DFT results

Within r²SCAN, Li4BaCu3F12 (space group Im-3) is found to have an elastic constant C11 of 133 GPa, an elastic constant C12 of 37.9 GPa and an elastic constant C44 of 36.9 GPa.

In₃Sb (space group Pmmm) was studied in r²SCAN+rVV10, where its elastic constant C11 equals 56.6 GPa, its elastic constant C12 equals 34.7 GPa, its elastic constant C13 equals 43.0 GPa, its elastic constant C22 equals 51.8 GPa, its elastic constant C23 equals 34.3 GPa and its elastic constant C33 equals 53.9 GPa.

Within r²SCAN, TaPt₃ (space group P2₁/m) is found to have an elastic constant C44 of 79.0 GPa, an elastic constant C55 of 103 GPa, an elastic constant C66 of 115 GPa, an elastic constant C15 of 13.8 GPa, an elastic constant C25 of -13.4 GPa and an elastic constant C35 of -4.0 GPa.

Within r²SCAN, zinc metatitanate (space group Cmc2₁) is found to have an elastic constant C11 of 352 GPa, an elastic constant C12 of 96.9 GPa, an elastic constant C13 of 131 GPa, an elastic constant C22 of 221 GPa, an elastic constant C23 of 117 GPa and an elastic constant C33 of 273 GPa.

Within r²SCAN, hR24-WB3 (space group R-3m) is found to have an elastic constant C11 of 666 GPa, an elastic constant C12 of 101 GPa, an elastic constant C13 of 175 GPa, an elastic constant C33 of 479 GPa, an elastic constant C44 of 281 GPa and an elastic constant C14 of 10.4 GPa.

Cr₃Ti₃Nb₂O₁₆ (space group P1) was studied in r²SCAN+U, where its elastic constant C44 equals 42.6 GPa, its elastic constant C55 equals 43.0 GPa, its elastic constant C66 equals 84.4 GPa, its elastic constant C14 equals -1.9 GPa, its elastic constant C15 equals -0.2 GPa and its elastic constant C16 equals -6.4 GPa.

Within r²SCAN+rVV10, AgPd₂AuF₈ (space group P1̄) is found to have an elastic constant C45 of -3.8 GPa, an elastic constant C46 of -4.4 GPa and an elastic constant C56 of -4.9 GPa.

V₃Mn₂Al₂ (space group R3̄m) was studied in r²SCAN, where its elastic constant C11 equals 258 GPa, its elastic constant C12 equals 50.1 GPa, its elastic constant C13 equals 37.0 GPa, its elastic constant C33 equals 273 GPa, its elastic constant C44 equals 84.7 GPa and its elastic constant C14 equals 24.0 GPa.

Within r²SCAN+rVV10, C4H7N2O3PZn (space group P212121) is found to have an elastic constant C11 of 30.4 GPa, an elastic constant C12 of 19.6 GPa, an elastic constant C13 of 14.1 GPa, an elastic constant C22 of 52.5 GPa, an elastic constant C23 of 11.4 GPa and an elastic constant C33 of 22.8 GPa.

LaZr₉O₂₀ (space group P1) was studied in r²SCAN, where its elastic constant C24 equals 31.1 GPa, its elastic constant C25 equals -1.1 GPa, its elastic constant C26 equals -23.6 GPa, its elastic constant C34 equals -19.0 GPa, its elastic constant C35 equals 43.4 GPa and its elastic constant C36 equals -11.6 GPa.

Within r²SCAN+rVV10, CaBi₂O₄ (space group C2/m) is found to have an elastic constant C11 of 92.1 GPa, an elastic constant C12 of 26.0 GPa, an elastic constant C13 of 24.6 GPa, an elastic constant C22 of 148 GPa, an elastic constant C23 of 54.3 GPa and an elastic constant C33 of 93.9 GPa.

Within r²SCAN, Zn₄TeSe₂S (space group I4̄2m) is found to have an elastic constant C11 of 88.5 GPa, an elastic constant C12 of 50.6 GPa, an elastic constant C13 of 51.1 GPa, an elastic constant C33 of 88.3 GPa, an elastic constant C44 of 41.6 GPa and an elastic constant C66 of 40.5 GPa.

Within r²SCAN, EuFe4P12 (space group Im-3) is found to have an elastic constant C11 of 344 GPa, an elastic constant C12 of 63.5 GPa and an elastic constant C44 of 126 GPa.

Ba₆AuN (space group P3̄1m) was studied in r²SCAN+rVV10 (remark: elastically unstable), where its elastic constant C11 equals 21.4 GPa, its elastic constant C12 equals 5.7 GPa, its elastic constant C13 equals 6.1 GPa, its elastic constant C33 equals 31.2 GPa, its elastic constant C44 equals 0.4 GPa and its elastic constant C15 equals 3.0 GPa.

La₂MnZnAs₂O₂ (space group P4̄m2) was studied in r²SCAN, where its elastic constant C11 equals 159 GPa, its elastic constant C12 equals 41.3 GPa, its elastic constant C13 equals 46.8 GPa, its elastic constant C33 equals 99.7 GPa, its elastic constant C44 equals 37.8 GPa and its elastic constant C66 equals 52.6 GPa.

Within r²SCAN+U, Zn2Mn3O8 (space group C2/m) is found to have an elastic constant C11 of 229 GPa, an elastic constant C12 of 82.3 GPa, an elastic constant C13 of 120 GPa, an elastic constant C22 of 349 GPa, an elastic constant C23 of 104 GPa and an elastic constant C33 of 300 GPa.

TlV₃O₈ (space group P2₁/m) was studied in r²SCAN, where its elastic constant C44 equals 2.5 GPa, its elastic constant C55 equals 13.3 GPa, its elastic constant C66 equals 40.7 GPa, its elastic constant C15 equals 9.7 GPa, its elastic constant C25 equals 9.5 GPa and its elastic constant C35 equals 6.6 GPa.

La₂PtAu₂ (space group C2/m) was studied in r²SCAN, where its elastic constant C11 equals 71.4 GPa, its elastic constant C12 equals 56.1 GPa, its elastic constant C13 equals 60.4 GPa, its elastic constant C22 equals 115 GPa, its elastic constant C23 equals 66.8 GPa and its elastic constant C33 equals 91.4 GPa.

Ni(NO₃)₂·4H₂O (space group P1̄) was studied in r²SCAN+U+rVV10, where its elastic constant C11 equals 40.7 GPa, its elastic constant C12 equals 24.8 GPa, its elastic constant C13 equals 20.5 GPa, its elastic constant C22 equals 87.3 GPa, its elastic constant C23 equals 32.4 GPa and its elastic constant C33 equals 37.3 GPa.

Within r²SCAN, Ca₄MgGa₃ (space group P4/mmm) is found to have an elastic constant C11 of 84.5 GPa, an elastic constant C12 of 0.1 GPa, an elastic constant C13 of 27.5 GPa, an elastic constant C33 of 55.1 GPa, an elastic constant C44 of 42.2 GPa and an elastic constant C66 of 9.8 GPa.

Within r²SCAN+rVV10, Ba₁₁Nb₆S₂₈ (space group P1) is found to have an elastic constant C45 of -0.9 GPa, an elastic constant C46 of -0.3 GPa and an elastic constant C56 of 4.3 GPa.

CoIr3 (space group P-6m2) was studied in r²SCAN, where its elastic constant C11 equals 598 GPa, its elastic constant C12 equals 206 GPa, its elastic constant C13 equals 194 GPa, its elastic constant C33 equals 559 GPa and its elastic constant C44 equals 113 GPa.

Within r²SCAN+U, Ba₂LaFeO₆ (space group Fm3̄m) is found to have an elastic constant C11 of 249 GPa, an elastic constant C12 of 72.0 GPa and an elastic constant C44 of 45.0 GPa.

LiCrSi₂O₆ pyroxene (space group C2/c) was studied in r²SCAN+U, where its elastic constant C44 equals 83.0 GPa, its elastic constant C55 equals 76.2 GPa, its elastic constant C66 equals 102 GPa, its elastic constant C15 equals 25.1 GPa, its elastic constant C25 equals 2.9 GPa and its elastic constant C35 equals -3.0 GPa.